DFT results

PdTe2 (1 1 1) surface (space group Pa-3), 11.4 Å thick / r²SCAN / work function: 5.14 eV
CoNi (11-20) surface (space group P-6m2), 8.6 Å thick / GGA-PBEsol / work function: 4.59 eV